First-principles data

Formula; System; Functional; Remark; Result
α-cristobalite SiO2(101) with 4.9 single silanols per nm²; "reaction O-SiH3* + H → O-SiH2* + H2 (hydrogen abstraction by a radical; following O-H* + SiH3(NiPr2) → O-SiH3* + HNiPr2; the grafted Si is bonded to one O of the surface), 1.63 nm² cell"; HSE06-D3(BJ)//r²SCAN+rVV10 with a ωB97M-V cluster correction; not checked against measurements; "reaction energy with reactants and products at infinite separation -0.45 eV; net energy change for adsorption plus surface reaction, starting from separated reactants and excluding product desorption -0.53 eV; desorption energy of the gas-phase product 0.08 eV"
(10-10) 180° domain wall in wurtzite BeO; IDB* (zigzag) inversion domain wall, biaxial strain -2% normal to the polar axis; r²SCAN+rVV10; this method missed its lab check; normal expansion at the domain wall, δ_⊥ 2 pm